triclinic NiO6V2 / r²SCAN+U+rVV10 / ρ 4.42 g/cm³ / energy relative to the most stable decomposition products -9 meV atom⁻¹
Ga26SbN27 (Fm-3m) / r²SCANh / ρ 7.47 g/cm³ / energy relative to the most stable decomposition products 527 meV atom⁻¹
BiOSc2 (#194) / r²SCAN+rVV10 / ρ 7.51 g/cm³ / energy relative to the most stable decomposition products 355 meV atom⁻¹ / cohesive energy (E_coh) 5.19 eV atom⁻¹ / density of states at the Fermi level 0.50 per eV per atom
Ti2IrGa3 (P63/mmc), no spin / DFT-r2SCAN / ρ 9.12 g/cm³ / cohesive energy (E_coh) 4.74 eV atom⁻¹ / density of states at the Fermi level 1.005 per eV per atom
Bi4MgTe7 (#164) / optB86b-vdW / ρ 7.28 g/cm³ / energy relative to the most stable decomposition products 0 meV atom⁻¹
GeSb2Te4 (#160) / r²SCAN+rVV10 / ρ 6.26 g/cm³ / energy relative to the most stable decomposition products 15 meV atom⁻¹ / cohesive energy (E_coh) 2.89 eV atom⁻¹; vs expt.: GeSb2Te4 (stable, layered, R-3m): density 6.467 g/cm³ (calculated from lattice parameters)
CuGaHf (#194) / DFT-r2SCAN / ρ 10.81 g/cm³ / energy relative to the most stable decomposition products 44 meV atom⁻¹ / cohesive energy (E_coh) 4.79 eV atom⁻¹ / density of states at the Fermi level 0.63 per eV per atom
BaCu2Se3 (#63) / r²SCAN+rVV10 / ρ 5.89 g/cm³ / energy relative to the most stable decomposition products 88 meV atom⁻¹ / cohesive energy (E_coh) 3.95 eV atom⁻¹
Cs2(SH)I (P21/m) / r²SCAN+rVV10 / ρ 4.13 g/cm³ / energy relative to the most stable decomposition products 17 meV atom⁻¹ / cohesive energy (E_coh) 2.97 eV atom⁻¹
BBaS3 (#14) / r²SCAN+rVV10 / ρ 2.95 g/cm³ / energy relative to the most stable decomposition products 94 meV atom⁻¹ / cohesive energy (E_coh) 4.78 eV atom⁻¹
Heusler Au2InLu / DFT-r2SCAN / ρ 14.05 g/cm³ / energy relative to the most stable decomposition products 10 meV atom⁻¹ / cohesive energy (E_coh) 4.12 eV atom⁻¹ / density of states at the Fermi level 0.39 per eV per atom
RuW31 (#225), spin-paired calculation / DFT-r2SCAN / ρ 19.00 g/cm³ / cohesive energy (E_coh) 7.89 eV atom⁻¹ / density of states at the Fermi level 0.573 per eV per atom
Ca3InP3 (#62) / r²SCAN+rVV10 / ρ 3.27 g/cm³ / energy relative to the most stable decomposition products -13 meV atom⁻¹ / cohesive energy (E_coh) 4.02 eV atom⁻¹; vs expt.: density 3.25 g/cm³ (orthorhombic, X-ray density)
NaO6Si2Tb (#2) / DFT-r2SCAN / ρ 3.93 g/cm³ / energy relative to the most stable decomposition products 1 meV atom⁻¹
B2CoMn2 (#127) / r²SCAN+rVV10 / ρ 7.02 g/cm³ / energy relative to the most stable decomposition products 11 meV atom⁻¹ / cohesive energy (E_coh) 5.33 eV atom⁻¹ / density of states at the Fermi level 0.33 per eV per atom
N3ScZr2 (#71) / DFT-r2SCAN / ρ 6.31 g/cm³ / energy relative to the most stable decomposition products 2 meV atom⁻¹ / cohesive energy (E_coh) 7.01 eV atom⁻¹ / density of states at the Fermi level 0.26 per eV per atom